Within PBEsol on rescaled r2SCAN geometries, cleavage along the (001) plane of TiGe2 (titanium digermanide) (Fddd, No. 70) (C54 structure, axes b < a < c, cut between atomic planes 2.19 Å apart, with Ti and Ge outermost on both sides) (remark: not checked against measurements; the slab may have begun to change phase, so it may depend on the thickness) is found to have a relaxed cleavage energy (sum over both faces, 1×1 cell) of 3.53 J/m2.
Within B3LYP-D4/C-PCM with no outer waters, the dication [Ga(C3H4N2)2(OH)(H2O)3]²⁺ in water (octahedral, singlet, ligand bound by 2 ring N, protonated at ring N ×2; ligand, in any protonation state: pyrazole) is found to have a harmonic frequency of the highest-energy normal mode of 3815 1/cm.